Simulation summary

Ga3 N1 P1 Sb1 (No. 8), (010) surface plane, 7.5 Å thick film
functional: HSE06
calculated band gap: 2.0 eV

Cu2 Fe1 Pt1 (No. 99), (110) surface plane, 9.5 Å thick film
functional: HSE06
calculated band gap: 0.0 eV

Ir2 Ni1 W3 (No. 38)
functional: HSE06
calculated band gap: 0.0 eV

As2 Cu2 La1 Sr1 (No. 164), (11-20) surface plane, 6.2 Å thick film
functional: HSE06
calculated band gap: 0.0 eV

Ag4 La5 Sn1 (No. 123)
functional: r2SCAN
calculated band gap: 0.0 eV

Al1 Au1 Ti1 (No. 216), (110) surface plane, 8.5 Å thick film
functional: PBEsol
calculated band gap: 0.0 eV

RbKAu2 (Amm2), (010) surface, 7.0 Å film
functional: r2SCAN
calculated band gap: 0.0 eV

PtPdZn4 (C2/m), (100) surface, 4.1 Å film
functional: r2SCAN
calculated band gap: 0.0 eV

Fe1 Pd3 (No. 139), (100) surface plane, 7.7 Å thick film
functional: BLYP
calculated band gap: 0.0 eV
observed: bulk Fe1 Pd3 (Pm-3m): band gap = 0 eV (a metal, no gap)

F1 I2 K1 Sn1 (No. 11), freestanding sheet, 1-layer
functional: LDA
calculated band gap: 2.6 eV

Cu4 Ni3 (No. 12), (001) surface plane, 15.6 Å thick film
functional: r²SCAN+rVV10
calculated band gap: 0.0 eV

RhSnTe (P21/c), (110) surface, 8.8 Å film
functional: HISS+SOC
remark: doubtful
calculated band gap: 0.4 eV

Se10 Sn3 V2 (No. 12), freestanding sheet, 1-layer
functional: HSE12s
calculated band gap: 0.0 eV

Ba1 S3 V1 (No. 20), (110) surface plane, 5.7 Å thick film
functional: PBEsol
calculated band gap: 0.0 eV

C1 Ge1 Nb1 Zr1 (No. 164), (11-20) surface plane, 6.5 Å thick film
functional: r²SCAN+rVV10
calculated band gap: 0.0 eV

Ca3 In3 Pd1 Sn2 (No. 189), (10-10) surface plane, 6.5 Å thick film
functional: HSE06
calculated band gap: 0.0 eV

Ru1 Ta2 (No. 123), (110) surface plane, 6.7 Å thick film
functional: BEEF-vdW
calculated band gap: 0.0 eV

CaAg2SiSe4 (I222)
functional: MS-PBEl
calculated band gap: 0.3 eV

Sc5FeZn4 (P4/mmm), (110) surface, 6.8 Å film
functional: HSE12
calculated band gap: 0.0 eV

Mg5 Zn4 (No. 139), (100) surface plane, 17.5 Å thick film
functional: HSEsol
calculated band gap: 0.0 eV

Cu2ZnSnSe2Te2 (Fmm2)
functional: r2SCAN
calculated band gap: 0.0 eV

Hf1 N2 Sc1 (No. 123), (110) surface plane, 6.7 Å thick film
functional: HSE06
calculated band gap: 0.0 eV

Ba2 H1 I1 O1 (No. 12)
functional: HSE06
calculated band gap: 4.2 eV

Al2AsSb (Pmc21), (010) surface, 14.4 Å film
functional: HISS
calculated band gap: 1.5 eV

VMo4 (C2/m), (010) surface, 8.7 Å film
functional: rMS-RPBEl
calculated band gap: 0.0 eV

Mn5 Rh1 (No. 189), (10-10) surface plane, 3.8 Å thick film
functional: PBEsol
remark: doubtful
calculated band gap: 0.0 eV

Mg3 N8 Si4 Zn1 (No. 5)
functional: M06-2X
calculated band gap: 7.4 eV

Al1 Co2 Ru1, slab cut parallel to the (110) plane, ~8 Å thick, outermost Al replaced by Pt
functional: HSEsol
calculated band gap: 0.0 eV

Ge1 Ta1 Te4 (No. 36), freestanding sheet, number of layers: 2
functional: r²SCAN+D3(BJ)
calculated band gap: 0.0 eV

Zr3Pd3GeSi2 (Imm2)
functional: HSE06
calculated band gap: 1.0 eV

Al2 Co1 Fe1 (No. 225), (110) surface plane, 4.0 Å thick film
functional: HISS
calculated band gap: 0.0 eV

Ir1 P2 (No. 14)
functional: r2SCAN
calculated band gap: 0.7 eV
observed: optical gap = 1.1 eV (300 K, direct)